## amorphous SiO2 with 4.1 OH/nm², reaction hexyne → C6H10(HO)* (in which the surface's Si-O bond parts, with what it took from the surface in brackets; hexyne = 3-hexyne), 1.45 nm² cell, gas at 10 Pa
transition-state theory on r²SCAN+rVV10 results
remark: this method missed its lab check on sticking probabilities; one patch of a glass that a learned potential made; the slab has a lower form; with estimated vibrations
log10 of the prefactor of the reaction from the adsorbed state in s⁻¹ (250 °C): 11.0
log10 of the rate constant of the reaction from the adsorbed state in s⁻¹ (250 °C): -7.7

## bare ruthenium(0001), reaction [C5H14NSi]* + Hf(OiPr)4 → OiPr* + [C5H14NSi]Hf(OiPr)3* (Hf(OiPr)4 = tetraisopropoxohafnium) at a full inhibitor layer of (dimethylamino)trimethylsilane (bound by SiMe3(NMe2) → SiC5H14N* + ½ H2; 1.9 per nm²), 1.57 nm² cell, gas at 10 Pa
transition-state theory on r²SCAN+rVV10 results
remark: not checked against measurements; an unconfirmed saddle; with estimated vibrations
log10 of the prefactor of the reaction from the adsorbed state in s⁻¹ (250 °C): 11.4
log10 of the rate constant of the reaction from the adsorbed state in s⁻¹ (250 °C): -3.3

## bare tungsten(110), reaction MoOCl4 → MoOCl3* + Cl* at a full inhibitor layer of butanal (bound by butanal → C4H7O* + ½ H2; 4.0 per nm²), 1.48 nm² cell, gas at 10 Pa
transition-state theory on r²SCAN+rVV10 results
remark: not checked against measurements; from a constrained structure, not a true saddle; the adsorbed precursor is ionized, so this holds only at about one per cell; the inhibitors move aside, over an unknown barrier; the top may be a constrained point on the way into the layer; with estimated vibrations
log10 of the prefactor of the reaction from the adsorbed state in s⁻¹ (400 °C): 12.2
log10 of the rate constant of the reaction from the adsorbed state in s⁻¹ (400 °C): 10.5